Simulation summary

Task: estimate the r²SCAN result for ScNiBi2 (P4/nmm) (at 1 GPa).
Answer: lattice constant a 4.441 Å, lattice constant c 8.933 Å, density 9.831 g/cm³, mean distance to the nearest neighbour 2.838 Å, shortest distance from Ni to its first shell of neighbours 2.623 Å and longest distance from Ni to its first shell of neighbours 3.141 Å

Task: estimate the r2SCAN+rVV10 result for HgCN2 (P21/c) (remark: doubtful: it includes the strain energy of another functional's geometry).
Answer: energy of formation 0.39 eV per atom
Measurements on HgCN2 (phase not stated) find a formation enthalpy of 276 kJ/mol (298 K).

Task: estimate the rMS-RPBEl result for Ba3FeSb2O6 (P-3m1).
Answer: theoretical band gap 0.00 eV

Task: estimate the HSE12s result for LaPdZn (Pnma) (+2% uniaxial strain along [001], other dimensions held).
Answer: theoretical band gap 0.00 eV

Q: What does r²SCAN give for RePd7Pt (Imm2)?
A: The theoretical band gap is 0.00 eV.

Task: estimate the HISS result for CuSnBi (P-43m).
Answer: theoretical band gap 0.00 eV

Task: estimate the LDA+U result for SrSiVBiO8 (P3).
Answer: volume 12.7 Å³ per atom

Task: estimate the HISS result for TaTi2SiC4 (P3m1) (-4.5% (10-10) biaxial strain, out-of-plane dimension fixed).
Answer: density of states within about 0.2 eV of the Fermi level 0.172 states/eV per atom, energy relative to the unstrained cell 81.30 meV/atom and mean in-plane stress, positive in tension -25.27 GPa

Q: What does v2-sregTM give for MoMn3Pd12 (P4/mmm)?
A: The density of states within about 0.4 eV of the Fermi level is 0.793 states/eV per atom, the spin polarisation near the Fermi level is 6.63 % and the largest spin moment on one atom is 4.011 μB.

Q: What does r²SCAN give for Sc5Ag4Zn (P4/mmm) (uniaxially strained by -3% along [110])?
A: The volume is 19.4 Å³ per atom.

Q: What does PBEsol give for Ag2CuS2 (P21/c) (under 4 GPa pressure)?
A: The volume is 16.5 Å³ per atom.

Q: What does LDA give for C3H3BrN2O3 (P21/m)?
A: The hole mass (harmonic mean over directions) is 2.841 m_e.

Q: What does PBEsol give for Sn4Se3Te (Cmmm) (-1.2% (010) biaxial strain)?
A: The volume is 26.8 Å³ per atom.

Q: What does r²SCAN give for TaNb2VN4 (Pmm2) (+2% biaxial strain in the (001) plane) (remark: without LO-TO splitting)?
A: The top optical phonon is 630 cm⁻¹.

Q: What does r²SCAN give for USn (R-3m) (uniaxially strained by +2.4% along [0001]) (remark: doubtful)?
A: The lowest optical phonon at the zone centre (negative if imaginary) is 50.48 cm⁻¹.

Q: What does PBEsol give for Pb2HgS2Te (I-4m2)?
A: The energy of formation is -0.16 eV per atom.

Q: What does HSE06 give for Pd3Cd (Pm-3m)?
A: The volume is 16.1 Å³ per atom.

Q: What does PET-OMAD-S (machine-learned potential) give for TiIrSi (Pnma) (under 15 GPa pressure)?
A: The volume is 13.4 Å³ per atom.

Task: estimate the PET-OMat-S (machine-learned potential) result for PbMgSe2 (P4/mmm).
Answer: volume 26.2 Å³ per atom

Q: What does PBEsol give for Zn2V3MnO8 (R-3m) (+0.75% biaxial strain in the (0001) plane)?
A: The lattice constant a is 5.866 Å, the lattice constant c is 14.78 Å, the density is 5.276 g/cm³, the mean distance to the nearest neighbour is 1.976 Å, the shortest distance from V to its first shell of neighbours is 1.999 Å and the longest distance from V to its first shell of neighbours is 2.018 Å.

Task: estimate the HSE06 result for In3B2As4Sb (Cm).
Answer: theoretical smallest direct gap 0.590 eV

Task: estimate the r²SCAN result for Zr2TiCo2Si3 (Cmc21) (+2% (001) biaxial strain).
Answer: volume 15.2 Å³ per atom

Q: What does r2SCAN+rVV10 give for CSe2 (P63/mmc) (at 4 GPa)?
A: The density is 6.157 g/cm³, the mean distance to the nearest neighbour is 2.284 Å and the shortest distance from C to another atom is 2.284 Å.

Q: What does r2SCAN+D3(BJ) give for C5H5Cl3Ti (P21/m) (at 1.5 GPa)?
A: The hole mass (harmonic mean over directions) is 3.940 m_e.

Q: What does SevenNet-l3i5 (machine-learned potential) give for TiPtO4 (Imm2)?
A: The shear modulus (Hill average) is 72.83 GPa, the Young's modulus (Hill average) is 196.3 GPa, the highest zone-centre vibration of the computed cell is 747.1 cm⁻¹, the energy relative to the P2/m order is 16.69 meV/atom, the Poisson's ratio (Hill average) is 0.348 and the longitudinal speed of sound in a polycrystal is 6.400 km/s.

Q: What does optB88-vdW give for V4Mo3Ir2 (P-3m1) (under 8 GPa pressure)?
A: The density of states within about 0.2 eV of the Fermi level is 0.955 states/eV per atom.

Task: estimate the HSEsol result for CrFeB4 (P6/mmm) (remark: doubtful: it relaxed to a cell whose proportions differ from the given one's by over 8%).
Answer: volume 7.9 Å³ per atom

Task: estimate the r²SCAN result for Mo4Se3 (R-3m).
Answer: density 8.305 g/cm³, mean distance to the nearest neighbour 2.515 Å, lattice constant a 3.190 Å, lattice constant c 42.25 Å and mean distance from the Mo site to its first shell of neighbours 2.548 Å

Task: estimate the r²SCAN result for YAl2Ga6 (P6/mmm).
Answer: theoretical band gap 0.00 eV

Task: estimate the r²SCAN result for Ta3Nb5 (R32).
Answer: reflectance at 589 nm 63.96 %, refractive index at 589 nm 3.376, extinction coefficient at 589 nm 4.280, refractive index at 193 nm 1.488 and extinction coefficient at 193 nm 2.994

Task: estimate the r²SCAN result for CrPt4CoP (P4/mmm) (remark: doubtful).
Answer: energy of formation -0.34 eV per atom

Q: What does PBEsol give for Mo6Ru7 (R-3m)?
A: The lowest optical phonon at the zone centre (negative if imaginary) is -60.67 cm⁻¹.